Simulation summary

With r2SCAN+U, by a search for non-collinear orders, we obtain for MgMo2O4 (magnesium molybdenum oxide) (Fd-3m) a net moment with spins free to turn of 0.00 μB per formula unit.